- tetragonal AlAu3Pd4(100) surface [I4/mmm], 10.2 Å thick: PBEsol D(E) averaged from about 0.2 eV below to about 0.2 eV above EF 0.343 states/eV per atom
- trigonal CoNiP4W2 [P-3m1], neutral vacant Ni site (Va_Ni), 32-atom cell, μi = μi(pure element): PBEsol E_f 1.31 eV
- monoclinic Ca5S6Sr(010) surface [C2/m], 18.1 Å thick: vdW-DF3-opt1 conduction band minimum below the vacuum level 2.82 eV
- cubic Cd15NaO16 [Im-3m]: r2SCAN D(E) averaged from about 0.4 eV below to about 0.4 eV above EF 0.449 states/eV per atom
- tetragonal BaCrS2 [P4/nmm], substitutional Fe impurity at the Cr site (Fe_Cr), substitution level 1/8: PBEsol substitution energy E_sub 0.47 eV
- HfPd2Au6 [C2/m], (001) surface, 12.3 Å film: HSE06 D(E) averaged from about 0.2 eV below to about 0.2 eV above EF 0.293 states/eV per atom
- triclinic Nb4W3 [P1], neutral vacant Nb site (Va_Nb) (site 2 of 4), 35-atom supercell: PBEsol (remark: doubtful: it relaxed to a cell whose proportions differ from the given one's by over 8%) D(E) averaged from about 0.4 eV below to about 0.4 eV above EF 0.818 states/eV per atom
- CsKO [C2/m]: PBEsol (remark: doubtful) directionally averaged hole effective mass (harmonic mean) 4.194 m_e
- monoclinic AsBa2GeN(010) surface [P2_1/m], 6.3 Å thick: HSE06 computed smallest direct gap 0.764 eV
- hexagonal B2LaNi8Zr [P6/mmm], neutral vacant B site (Va_B), 36-atom supercell: rMS-RPBEl D(E) averaged from about 0.4 eV below to about 0.4 eV above EF 0.628 states/eV per atom
- rhombohedral C5NbZr4 [R-3m], neutral vacant C site (Va_C) (site 2 of 3), 30-atom supercell: PBEsol D(E) averaged from about 0.4 eV below to about 0.4 eV above EF 0.251 states/eV per atom
- Zr3Pt2PdZn3 [P-62m], (10-10) surface, 18.6 Å film: r2SCAN E_vac − EF 4.04 eV
- monoclinic Au5Zn2(001) surface [C2/c], 3.7 Å thick: PBEsol D(E) averaged from about 0.2 eV below to about 0.2 eV above EF 0.322 states/eV per atom
- cubic F6MgNaRb2 [Fm-3m], substitutional Li impurity at the Mg site (Li_Mg), substitution level 1/4: PBEsol D(E) averaged from about 0.4 eV below to about 0.4 eV above EF 1.546 states/eV per atom
- tetragonal Ta2V [P4/mmm]: N12 D(E) averaged from about 0.4 eV below to about 0.4 eV above EF 1.482 states/eV per atom
- triclinic Ca3IrSn3 [P-1], neutral interstitial Ca (Ca_i), 28-atom supercell: LDA D(E) averaged from about 0.4 eV below to about 0.4 eV above EF 0.414 states/eV per atom
- rhombohedral In2MgO6Sn [R3], neutral vacant Mg site (Va_Mg), 40-atom cell, μi = μi(pure element): PBEsol E_f 9.37 eV
- hexagonal CaPtSn(10-10) surface [P-62m], 19.1 Å thick: SG4 D(E) averaged from about 0.2 eV below to about 0.2 eV above EF 0.473 states/eV per atom
- orthorhombic GeNi6Rh8Sn [Cmmm]: PBEsol+DMFT computed Eg 0.00 eV
- monoclinic Co5Cr(100) surface [C2/m], 3.7 Å thick: PBEsol (remark: doubtful) E_vac − EF 4.65 eV
- tetragonal ordered GaP0.75Sb0.25 [I-42m], substitutional S impurity at the P site (S_P) (site 2 of 2), substitution level 1/12: r2SCAN unit-cell edge length a 5.651 Å, lattice parameter c 11.17 Å, ⟨d⟩ from the doped site to its 4 NNs 2.457 Å, relative change in volume per atom 0.703 %
- Ir7Rh3 [C2/m], (110) surface, 11.0 Å film: OFR2 D(E) averaged from about 0.2 eV below to about 0.2 eV above EF 1.228 states/eV per atom
- hexagonal AsCo2Te2 [P6_3/mmc], two-dimensional (2D) nanosheet, 4-layer-thick film: rVV10 D(E) averaged from about 0.2 eV below to about 0.2 eV above EF 0.564 states/eV per atom
- tetragonal Cu2ZnSnS4 (copper zinc tin sulfide) [I-4], substitutional Ag impurity at the Zn site (Ag_Zn), substitution level 1/4: PBEsol substitution energy E_sub 1.45 eV
- trigonal Al2InN4Sc [P3m1]: r2SCAN computed maximum bandgap in the neighbourhood of the Fermi energy 1.501 eV, computed gap between the highest occupied and lowest unoccupied levels 1.501 eV
- monoclinic CoGe4NbNi3W3 [Pm]: r2SCAN D(E) averaged from about 0.4 eV below to about 0.4 eV above EF 0.515 states/eV per atom, ΔH_mix relative to NbW3Ni4Ge4 (Pm) and NbW3Co4Ge4 (Pm) 7.002 meV per atom
- CF2Ti2 MXene, two-dimensional (2D) nanosheet, 3-layer-thick film: LDA E_vac − EF 4.99 eV
- monoclinic Ba3Ge4Zn2(001) surface [C2/m], 8.9 Å thick: r2SCAN D(E) averaged from about 0.2 eV below to about 0.2 eV above EF 0.460 states/eV per atom
- Mg4TiPt5 [P4/mmm], (110) surface, 6.2 Å film: PBEsol γ_surf 1.64 J/m^2
- Ag (elemental silver), (311) face, 15.9 Å thick: BLYP D(E) averaged from about 0.2 eV below to about 0.2 eV above EF 0.279 states/eV per atom
- monoclinic S2SeTe3Zn6 [Cm], neutral vacant Te site (Va_Te) (site 3 of 3), 36-atom cell, μi = μi(pure element): r2SCAN+D3(BJ)+SOC (remark: doubtful: it includes the strain energy of another functional's geometry) E_f 3.18 eV
- triclinic BaIrOPtS5 [P1]: r2SCAN magnetic moment per atom 0.11 Bohr magnetons per atom